Simulation summary

GGA-PBEsol run on InAs, W dopant on an In site, defect charge +1, spin magnetic moment 2 μB (remark: the host's gap nearly or wholly closes in this functional) finished: W–As stretching force constant for the 4 nearest As neighbors = 9.1 eV/Å²